First-principles data

Compound; System; Theory; Remark; Result
an O vacancy near the interface of HfO2 on Ga-terminated GaAs(001); 4.4 Å into the amorphous HfO2 from interface 2, the lower cation-terminated (001) face of GaAs against HfO2, at a site bonded to 3 Hf; hybrid DFT (HSE06); "one site in one model; one charge is only metastable; this method missed its lab check"; "thermodynamic charge transition level ε(+1/0) referenced to the GaAs valence band maximum 1.75 eV; (+1/0) charge transition level below the CBM of GaAs -0.50 eV; (+1/0) charge transition level above the VBM of amorphous HfO2 3.92 eV; depth of the (+1/0) defect level below the conduction band edge of amorphous HfO2 1.64 eV"
a regular As-As bond with added F near the interface of Al2O3 on As-terminated GaAs(001); 1.0 Å into the GaAs from interface 1, the upper As-terminated (001) face of GaAs against Al2O3; hybrid DFT (HSE06); "one site in one model; one charge is only metastable; the passivant doesn't stay bonded at the defect; the defect moves or rebonds away from this site; includes a wider rearrangement of the stack; this method missed its lab check"; thermodynamic charge transition level ε(0/-1) referenced to the GaAs valence band maximum -0.24 eV